PBEsol predicts that the (100) surface of Ni6Co in #12 (t_film = 14.9 Å) has a surface energy of 2.6 J/m².
PBEsol gives the (001) surface of Ta3Ge5Si in #5 (t_film = 20.3 Å) (remark: doubtful: it includes the strain energy of another functional's geometry) a surface energy of 1.9 J/m².
LAK gives the (110) surface of rock-salt sodium chloride in #225 (t_film = 15.8 Å) (remark: doubtful: it includes the strain energy of another functional's geometry) a surface energy of 0.4 J/m². Experiment gives NaCl (Fm-3m) a surface energy of 0.3 J/m² (experimental).
PBE predicts that the (100) surface of AlGa2Ta in #119 (t_film = 7.6 Å) (remark: doubtful: it includes the strain energy of another functional's geometry) has a surface energy of 1.7 J/m².
r2SCAN predicts that the (001) surface of iridium monosilicide in #198 (t_film = 4.7 Å) (remark: doubtful: it includes the strain energy of another functional's geometry) has a surface energy of 1.4 J/m².
PBEsol gives the (110) surface of zircon-type hafnium silicate (t_film = 7.0 Å) a surface energy of 1.4 J/m².
optB88-vdW gives the (110) surface of CaC2-type lanthanum dicarbide (t_film = 13.8 Å) (remark: doubtful: it includes the strain energy of another functional's geometry) a surface energy of 0.9 J/m².
PBE predicts that the (110) surface of rock-salt PbTe in Fm-3m (18.2 Å film) (remark: doubtful: it includes the strain energy of another functional's geometry) has a surface energy of 0.3 J/m².
PET-MAD-S 1.6 (machine-learned potential) predicts that the (010) surface of Cd3MgS2Se2 in #8 (t_film = 8.4 Å) has a surface energy of 0.4 J/m².
SevenNet-0 (machine-learned potential) predicts that the (11-20) surface of 3R-copper indium oxide (t_film = 5.0 Å) has a surface energy of 0.8 J/m².
PBE+D3 predicts that the (10-10) surface of wurtzite ZnS in P63mc (16.4 Å film) (remark: doubtful: it includes the strain energy of another functional's geometry) has a surface energy of 0.6 J/m².
MACE-MPA-0 (machine-learned potential) predicts that the (10-10) surface of Ti2NCl in #164 (t_film = 10.5 Å) has a surface energy of 0.7 J/m².
PBE+D3 gives the (100) surface of In4AlP2As3 in I-4m2 (8.4 Å film) (remark: doubtful: it includes the strain energy of another functional's geometry) a surface energy of 0.7 J/m².
PET-MAD-S 1.6 (machine-learned potential) predicts that the (11-20) surface of AlInScN3 in #156 (t_film = 6.2 Å) has a surface energy of 2.2 J/m².
revPBE predicts that the (001) surface of MnP-type nickel monosilicide (t_film = 13.8 Å) (remark: doubtful: it includes the strain energy of another functional's geometry) has a surface energy of 1.8 J/m².
PBEsol predicts that the (010) surface of ordered Zr0.5Ti0.5Si in #26 (t_film = 10.4 Å) (remark: doubtful: it includes the strain energy of another functional's geometry) has a surface energy of 2.5 J/m².
SevenNet-l3i5 (machine-learned potential) predicts that the (100) surface of Ni2Pt in #71 (t_film = 5.3 Å) has a surface energy of 2.4 J/m².
PET-OMAD-S+D3(BJ) (machine-learned potential) predicts that the (100) surface of In3P2Sb in #119 (t_film = 6.6 Å) has a surface energy of 0.8 J/m².
r2SCAN predicts that the (100) surface of NiLaBN in #129 (t_film = 5.6 Å) (remark: doubtful: it includes the strain energy of another functional's geometry) has a surface energy of 1.7 J/m².
PBE gives the (110) surface of chalcopyrite CdGeP2 in I-42d (6.1 Å film) (remark: doubtful: it includes the strain energy of another functional's geometry) a surface energy of 0.6 J/m².
PBE gives the (111) surface of Tl in Im-3m (9.2 Å film) (remark: doubtful) a surface energy of 0.2 J/m². In the lab, Tl (phase not stated) shows a mean surface energy of 0.56 J/m² (553 K).
PBE predicts that the (11-20) surface of copper chromium disulfide in #160 (t_film = 6.9 Å) (remark: doubtful: it includes the strain energy of another functional's geometry) has a surface energy of 0.6 J/m².
LDA gives the (110) surface of ordered K0.5Na0.5Au in #123 (t_film = 10.7 Å) (remark: doubtful: it includes the strain energy of another functional's geometry) a surface energy of 0.3 J/m².
r2SCAN gives the (110) surface of AgInTe2 in I-42d (7.0 Å film) (remark: doubtful: it includes the strain energy of another functional's geometry) a surface energy of 0.3 J/m².
LDA gives the (001) surface of FeMoP in #62 (t_film = 13.3 Å) (remark: doubtful: it includes the strain energy of another functional's geometry) a surface energy of 3.3 J/m².
PBE+D3(BJ) gives the (110) surface of Heusler LuCu2In in Fm-3m (9.1 Å film) (remark: doubtful: it includes the strain energy of another functional's geometry) a surface energy of 1.7 J/m².
PBE gives the (11-20) surface of PtSeTe in #156 (t_film = 5.9 Å) (remark: doubtful: it includes the strain energy of another functional's geometry) a surface energy of 0.7 J/m².
PET-OMat-S+D3(BJ) (machine-learned potential) predicts that the (110) surface of ordered Sc0.8In0.2N in #139 (t_film = 9.1 Å) has a surface energy of 1.5 J/m².
PW91 predicts that the (11-20) surface of ZnScInO4 in #160 (t_film = 5.1 Å) (remark: doubtful: it includes the strain energy of another functional's geometry) has a surface energy of 1.2 J/m².
LDA predicts that the (110) surface of ordered Hf0.5Ti0.5N in #123 (t_film = 6.5 Å) has a surface energy of 1.8 J/m².
PBE gives the (100) surface of PbBa in #63 (t_film = 10.6 Å) a surface energy of 0.6 J/m².
r2SCAN gives the (110) surface of rock-salt silver chloride in #225 (t_film = 11.9 Å) (remark: doubtful: it includes the strain energy of another functional's geometry) a surface energy of 0.4 J/m².